| Crystal | Symmetry | System | Theory | Remark | Density of states within about 0.4 eV of the Fermi energy [states/eV per atom] | Highest spin magnetic moment among all atomic sites [μB] |
|---|---|---|---|---|---|---|
| FePd₄Zn | P4/mmm | sheared by +3.6% between the [110] and [001] axes | mTASK | not the ground state | 0.436 | 3.618 |